Calculated properties

thorium protactinium gallium phosphide Th$_{2}$PaGa$_{2}$P$_{2}$ [R$\bar{3}$m, #166] by r²SCAN → volume 23.1 Å³ per atom